Task: estimate the r2SCAN+rVV10 result for a single Co adatom on monolayer h-BN under 3% of biaxial tension (remark: this method missed its lab check on metal adatoms).
Answer: adsorption energy from the free atom (negative if bound) -0.867 eV